{"compound": "Ca(OH)Cl·4H2O", "space_group": "P-1", "method": "r2SCAN+rVV10 shifted to the HSE06 gap", "n (λ = 589 nm, E at 43° to b)": 1.57, "refractive index n for 589 nm light polarised at 41° to the c axis": 1.58, "refractive index at 589 nm for light polarized at 15° to a": 1.59}
{"compound": "K3Na2InO4", "space_group": "P2_1/c, no. 14", "method": "r2SCAN shifted to the HSE06 gap", "RI (589 nm, ⊥ bc plane)": 1.73, "real part of the refractive index for E ∥ b at 589 nm": 1.73, "refractive index for 589 nm light polarised parallel to the c-axis": 1.74}
{"compound": "AgFeF4", "space_group": "Cmcm, no. 63", "method": "r2SCAN+U shifted to the HSE06 gap", "index of refraction for a-polarized light (589 nm)": 1.65, "real part of the refractive index for E ∥ b at 589 nm": 1.73, "refractive index for 589 nm light polarised parallel to the c-axis": 1.65}
{"compound": "C28H18N4O4S4", "space_group": "P-1, no. 2", "method": "r2SCAN+rVV10 shifted to the HSE06 gap", "refractive index at 589 nm for light polarized at 23° to a": 1.88, "n (λ = 589 nm, E at 45° to b)": 2.07, "refractive index n for 589 nm light polarised at 33° to the c axis": 2.17}
{"compound": "CeMn2SnO6", "space_group": "R3", "method": "r2SCAN+U shifted to the HSE06 gap", "ordinary-ray index of refraction at a wavelength of 589 nm": 2.31, "refractive index for 589 nm light polarised parallel to the c-axis": 2.24}
{"compound": "Sr3PoSe2", "space_group": "P-3m1, no. 164", "method": "r2SCAN+rVV10 shifted to the HSE06 gap", "ordinary-ray index of refraction at a wavelength of 589 nm": 2.51, "refractive index for 589 nm light polarised parallel to the c-axis": 2.49}
{"compound": "Ag3TaSe2S2", "space_group": "Cmm2, no. 35", "method": "r2SCAN+rVV10 shifted to the HSE06 gap", "index of refraction for a-polarized light (589 nm)": 2.53, "real part of the refractive index for E ∥ b at 589 nm": 2.51, "refractive index for 589 nm light polarised parallel to the c-axis": 2.51}
{"compound": "C12H13NO3RuSi", "space_group": "P-1, no. 2", "method": "r2SCAN+rVV10 shifted to the HSE06 gap", "refractive index at 589 nm for light polarized at 32° to a": 1.80, "n (λ = 589 nm, E at 52° to b)": 1.89, "refractive index n for 589 nm light polarised at 37° to the c axis": 1.96}
{"compound": "NaLaNb2O7", "space_group": "I-4m2, no. 119", "method": "r2SCAN shifted to the HSE06 gap", "ordinary-ray index of refraction at a wavelength of 589 nm": 2.05, "refractive index for 589 nm light polarised parallel to the c-axis": 2.08}
{"compound": "K3DyHo2O6", "space_group": "C2/m, no. 12", "method": "r2SCAN shifted to the HSE06 gap", "refractive index at 589 nm normal to the ab plane": 1.78, "real part of the refractive index for E ∥ b at 589 nm": 1.86, "index of refraction for a-polarized light (589 nm)": 1.86}
{"compound": "BaGdAgSe3", "space_group": "Cmcm", "method": "r2SCAN+rVV10 shifted to the HSE06 gap", "index of refraction for a-polarized light (589 nm)": 2.84, "real part of the refractive index for E ∥ b at 589 nm": 2.75, "refractive index for 589 nm light polarised parallel to the c-axis": 2.81}
{"compound": "Sr(OH)Br", "space_group": "C2/m", "method": "r2SCAN shifted to the HSE06 gap", "refractive index n for 589 nm light polarised at 17° to the c axis": 1.70, "real part of the refractive index for E ∥ b at 589 nm": 1.71, "refractive index at 589 nm for light polarized at 34° to a": 1.71}
{"compound": "Tl2CN2", "space_group": "P-1, no. 2", "method": "r2SCAN+rVV10 shifted to the HSE06 gap", "RI (λ = 589 nm, close to the ac-plane normal)": 2.65, "refractive index n for 589 nm light polarised at 23° to the c axis": 2.74, "refractive index at 589 nm for light polarized at 15° to a": 3.39}
{"compound": "BaSrSn", "space_group": "Pnma, no. 62", "method": "r2SCAN shifted to the HSE06 gap", "index of refraction for a-polarized light (589 nm)": 3.18, "real part of the refractive index for E ∥ b at 589 nm": 3.26, "refractive index for 589 nm light polarised parallel to the c-axis": 3.43}
{"compound": "Cs3NbPoS3", "space_group": "R3m", "method": "r2SCAN+rVV10 shifted to the HSE06 gap", "ordinary-ray index of refraction at a wavelength of 589 nm": 2.25, "refractive index for 589 nm light polarised parallel to the c-axis": 2.40}
{"compound": "Mg2TaVO6", "space_group": "R3, no. 146", "method": "r2SCAN+U shifted to the HSE06 gap", "ordinary-ray index of refraction at a wavelength of 589 nm": 2.05, "refractive index for 589 nm light polarised parallel to the c-axis": 2.03}
{"compound": "AgBi2O4", "space_group": "P4/ncc, no. 130", "method": "r2SCAN shifted to the HSE06 gap", "ordinary-ray index of refraction at a wavelength of 589 nm": 2.54, "refractive index for 589 nm light polarised parallel to the c-axis": 2.22}
{"compound": "HfVO4F", "space_group": "C2/m, no. 12", "method": "r2SCAN shifted to the HSE06 gap", "real part of the refractive index for E ∥ b at 589 nm": 1.97, "refractive index at 589 nm for light polarized at 3° to a": 2.07, "n(589 nm) nearly ⊥ ab": 2.13}
{"compound": "CsKTiS3", "space_group": "C2/c, no. 15", "method": "r2SCAN+rVV10 shifted to the HSE06 gap", "refractive index (589 nm, nearly ⊥ bc plane)": 2.21, "real part of the refractive index for E ∥ b at 589 nm": 2.46, "refractive index n for 589 nm light polarised at 3° to the c axis": 2.68}
{"compound": "FeF4", "space_group": "P2_1/c, no. 14", "method": "r2SCAN+U+rVV10 shifted to the HSE06 gap", "refractive index n for 589 nm light polarised at 5° to the c axis": 1.80, "real part of the refractive index for E ∥ b at 589 nm": 1.86, "refractive index (589 nm, nearly ⊥ bc plane)": 2.13}
{"compound": "CsAgC2", "space_group": "P4_2/mmc, no. 131", "method": "r2SCAN shifted to the HSE06 gap", "ordinary-ray index of refraction at a wavelength of 589 nm": 1.94, "refractive index for 589 nm light polarised parallel to the c-axis": 1.72}
{"compound": "LaCe2GeN5", "space_group": "I4/mcm, no. 140", "method": "r2SCAN shifted to the HSE06 gap", "ordinary-ray index of refraction at a wavelength of 589 nm": 3.94, "refractive index for 589 nm light polarised parallel to the c-axis": 3.54}
{"compound": "CaMnO3", "space_group": "Pnma", "method": "r2SCAN+U shifted to the HSE06 gap", "index of refraction for a-polarized light (589 nm)": 2.97, "real part of the refractive index for E ∥ b at 589 nm": 2.94, "refractive index for 589 nm light polarised parallel to the c-axis": 2.96}
{"compound": "CuCrZrS4", "space_group": "Imma, no. 74", "method": "r2SCAN shifted to the HSE06 gap", "index of refraction for a-polarized light (589 nm)": 4.04, "real part of the refractive index for E ∥ b at 589 nm": 3.40, "refractive index for 589 nm light polarised parallel to the c-axis": 3.83}